Computed values

Compound	Space group	Case	Method	Remark	Net moment [μB per atom]
Heusler TaCo2Ga(110)	-	slab thickness = 4.2 Å	DFT-HSE06	-	0.50
Co-Pt-Cu compound Co2Pt2Cu3	C2/m, No. 12	(100) slab, slab thickness = 10.2 Å	HISS	-	0.78
Mo-Pt-Ni compound MoPt6Ni5	Immm, No. 71	(001) slab, slab thickness = 17.1 Å	DFT-PBEsol	-	0.21
Y-Fe-Sn compound YFe4Sn6	-	(001)-oriented slab, ~9 Å thick, indexed on the ordered crystal's axes, outermost Sn replaced by Ge	DFT-PBEsol	-	0.56
Fe-Co-Pt-Ni compound Fe4Co3PtNi2	Amm2, No. 38	(010) slab, slab thickness = 5.4 Å	DFT-HSE06	-	2.06
Pt-Ni-Cu compound Pt5Ni4Cu	P4/mmm, No. 123	(110) slab, slab thickness = 3.8 Å	DFT-PBEsol	-	0.50
iridium nickel oxide (IrNiO4)	-	(010)-oriented slab, t_film ≈ 12 Å, surface ∥ parent {110}_tet, N replacing the outermost O	DFT-r2SCAN	-	0.29
SrMoF6	C2	-	DFT-PBEsol	-	0.25
Fe-Co-Pt compound Fe3CoPt4	P4/mmm, No. 123	(110) slab, slab thickness = 3.8 Å	DFT-HSE06	doubtful: the cells may be in different spin or electronic states, so their differences needn't come from the stated change	1.78
Cs2InCrI5Cl	I4mm, No. 107	-	DFT-PBEsol	not the ground state	0.30
Gd2Ge2O7(110)	C2/m, No. 12	slab thickness = 11.1 Å	DFT-PBEsol	-	1.27
neptunium selenide (NpSe)	Fm-3m, No. 225	(110) slab, slab thickness = 10.1 Å	DFT-r2SCAN	-	2.21
yttrium neptunium antimonide (YNpSb2)	P4/mmm, No. 123	-	DFT-PBEsol	-	0.98
Ti2RuFe2IrZnGa	I212121, No. 24	-	DFT-PBEsol	-	0.20
Co-Pt-Al compound Co2PtAl3	P4/mmm, No. 123	(110) slab, slab thickness = 7.9 Å	DFT-PBEsol	-	0.16
Ir-Co-Al compound Ir4CoAl5	P4/mmm, No. 123	(101) slab, slab thickness = 11.6 Å	DFT-PBEsol	-	0.02
triclinic CuWO4(110)	P-1, No. 2	slab thickness = 3.4 Å	DFT (LDA)	not the ground state	0.00
Ag2MnCr2S6	C2/m	(010) surface, 5.1 Å film	r2SCAN+rVV10	doubtful: the run may have ended in a false, metastable or unconverged electronic or spin state	0.64
barium cobalt tantalum oxide (BaCoTaO5)	C2/c, No. 15	(110) slab, slab thickness = 10.6 Å	DFT-r2SCAN	-	0.50
Hf-Zr-Co compound Hf2ZrCo3	P4/mmm, No. 123	(110) slab, slab thickness = 4.4 Å	DFT-HSE06	-	0.14
Fe-Co compound Fe7Co2	P-3m1, No. 164	(10-10) slab, slab thickness = 3.4 Å	DFT (LDA)	-	2.53
Co-Ni-Cu compound CoNi4Cu5	C2/m, No. 12	(100) slab, slab thickness = 18.6 Å	DFT-PBEsol	-	0.34
Ag2RhAu	Cmmm	-	AM05	-	0.14
Sc4GeS3	-	(100) film, about 8 Å thick, with Ce for the outermost Sc	DFT-PBEsol	doubtful	0.07